According to WC, a (100)-oriented ZrCuSiAs surface (space group P4/nmm) (7.3 Å slab) has a mean density of states in a window of roughly ±0.2 eV centred on E_F of 0.473 states/eV per atom.
At the DFT (PBEsol) level, a (001)-oriented C49-titanium disilicide surface (8.9 Å slab) shows a mean density of states in a window of roughly ±0.2 eV centred on E_F of 0.346 states/eV per atom.
According to DFT (LDA), Tl₂CO (space group P3m1) has a mean density of states in a window of roughly ±0.2 eV centred on E_F of 0.231 states/eV per atom.
At the r²SCAN+rVV10 level, a two-dimensional crystal of MoReSe₄ (space group C2/m) (2-layer stack) shows a mean density of states in a window of roughly ±0.2 eV centred on E_F of 0.463 states/eV per atom.
At the DFT (r2SCAN) level, LaNi₂Ge₂ (space group I4/mmm) shows a mean density of states in a window of roughly ±0.2 eV centred on E_F of 0.777 states/eV per atom.
At the DFT (PBEsol) level, a (110)-oriented Fe₂CoAu surface (space group Pmmm) (4.3 Å slab) shows a mean density of states in a window of roughly ±0.2 eV centred on E_F of 1.061 states/eV per atom, a spin polarisation of the electronic states near the Fermi level of -70.23 % and a highest spin moment of any atom of 2.761 Bohr magnetons.
At the DFT (PBEsol) level, a (0001)-oriented C40 tantalum disilicide surface (11.0 Å slab) shows a mean density of states in a window of roughly ±0.2 eV centred on E_F of 0.737 states/eV per atom.
According to rev-vdW-DF2, a (010)-oriented HfTaNbC₃ surface (space group Imm2) (9.0 Å slab) has a mean density of states in a window of roughly ±0.2 eV centred on E_F of 0.223 states/eV per atom.
According to WC, Cu₂HfP₂ (space group P3̄m1) has a mean density of states in a window of roughly ±0.2 eV centred on E_F of 0.129 states/eV per atom.
According to DFT (LDA), SrFe₂As₂ (Sr-122) (space group I4/mmm) (remark: doubtful) has a mean density of states in a window of roughly ±0.2 eV centred on E_F of 0.614 states/eV per atom.
According to DFT (LDA), a (010)-oriented CoNiSi₂ surface (space group Pmc2₁) (17.3 Å slab) has a mean density of states in a window of roughly ±0.2 eV centred on E_F of 0.417 states/eV per atom.
At the DFT (PBEsol) level, the (11-20) surface of CdMnTe2 (space group P-3m1) (8.3 Å film) (remark: doubtful) shows a mean density of states in a window of roughly ±0.2 eV centred on E_F of 0.111 states/eV per atom and a spin polarisation of the electronic states near the Fermi level of 49.86 %.
According to WC, a (100)-oriented MnSnGe surface (space group P4/nmm) (10.8 Å slab) (remark: not the ground state) has a mean density of states in a window of roughly ±0.2 eV centred on E_F of 0.642 states/eV per atom, a spin polarisation of the electronic states near the Fermi level of -26.58 % and a highest spin moment of any atom of 3.149 Bohr magnetons.
At the revPBE level, a (010)-oriented TiNbSiGe surface (space group Cm) (7.2 Å slab) shows a mean density of states in a window of roughly ±0.2 eV centred on E_F of 0.759 states/eV per atom.
At the DFT (r2SCAN) level, the (101) surface of RhPb2 (space group I4/mcm) (11.2 Å film) shows a mean density of states in a window of roughly ±0.2 eV centred on E_F of 0.618 states/eV per atom.
At the DFT (PBEsol) level, a (111)-oriented L12 PtAu₃ surface (space group Pm3̄m) (9.3 Å slab) (remark: doubtful) shows a mean density of states in a window of roughly ±0.2 eV centred on E_F of 0.505 states/eV per atom.
At the PBE+D3 level, the (100) surface of CaN2 (space group I4/mmm) (9.0 Å film) shows a mean density of states in a window of roughly ±0.2 eV centred on E_F of 0.586 states/eV per atom.
At the DFT (PBEsol) level, the (110) surface of Ti2RuCu (space group P4/mmm) (8.6 Å film) shows a mean density of states in a window of roughly ±0.2 eV centred on E_F of 0.947 states/eV per atom.
According to DFT (PBEsol), a (010)-oriented TaPtAl₂ surface (space group Pmc2₁) (11.3 Å slab) has a mean density of states in a window of roughly ±0.2 eV centred on E_F of 0.781 states/eV per atom.
According to DFT (PBEsol), the (112̄0) face of AgSbTe₂ (silver antimony telluride) (space group R3̄m) (6.4 Å slab) has a mean density of states in a window of roughly ±0.2 eV centred on E_F of 0.442 states/eV per atom.
According to DFT (PBEsol), the (110) surface of TiRhCoAl (space group P4mm) (4.2 Å film) has a mean density of states in a window of roughly ±0.2 eV centred on E_F of 0.774 states/eV per atom.
According to DFT (PBE), the (111) surface of Mo (space group Im-3m) (4.5 Å film) (remark: doubtful) has a mean density of states in a window of roughly ±0.2 eV centred on E_F of 0.656 states/eV per atom.
At the DFT (PBE) level, a (112̄0)-oriented MgFeB₄ surface (space group P6/mmm) (9.0 Å slab) shows a mean density of states in a window of roughly ±0.2 eV centred on E_F of 0.432 states/eV per atom, a spin polarisation of the electronic states near the Fermi level of 7.31 % and a highest spin moment of any atom of 2.032 Bohr magnetons.
According to DFT (r2SCAN), a (112̄0)-oriented VMoN₂ surface (space group P6₃/mmc) (4.2 Å slab) has a mean density of states in a window of roughly ±0.2 eV centred on E_F of 0.733 states/eV per atom.
At the DFT (LDA) level, MgPb (space group C2/m) shows a mean density of states in a window of roughly ±0.2 eV centred on E_F of 0.426 states/eV per atom and an average v_F of 9.463 10⁵ m/s.
At the rev-vdW-DF2 level, a thin film exposing the (311) face of Au (gold) (around 9 angstroms thick, outermost gold swapped out for platinum) shows a mean density of states in a window of roughly ±0.2 eV centred on E_F of 0.578 states/eV per atom.
According to vdW-DF-cx, a (010)-oriented TiPdSi₂ surface (space group P2₁/m) (7.0 Å slab) has a mean density of states in a window of roughly ±0.2 eV centred on E_F of 0.575 states/eV per atom.
At the DFT (PBEsol) level, the (0001) surface of Mn3Sn (space group P63/mmc) (4.2 Å film) shows a mean density of states in a window of roughly ±0.2 eV centred on E_F of 1.405 states/eV per atom, a spin polarisation of the electronic states near the Fermi level of 8.34 % and a highest spin moment of any atom of 2.530 Bohr magnetons.
According to rev-vdW-DF2, a two-dimensional crystal of 3R-niobium disulfide (2-layer stack) has a mean density of states in a window of roughly ±0.2 eV centred on E_F of 0.916 states/eV per atom.
According to PW91, a thin film exposing the (110) face of LiAg (around 11 angstroms thick, outermost lithium swapped out for zinc) has a mean density of states in a window of roughly ±0.2 eV centred on E_F of 0.354 states/eV per atom.
According to WC, a (010)-oriented ordered Hf₀.₅Ti₀.₅N surface (space group Pmmn) (8.8 Å slab) has a mean density of states in a window of roughly ±0.2 eV centred on E_F of 0.432 states/eV per atom.
At the DFT (LDA) level, the (10-10) surface of alpha-Ti (space group P63/mmc) (15.1 Å film) shows a mean density of states in a window of roughly ±0.2 eV centred on E_F of 1.435 states/eV per atom.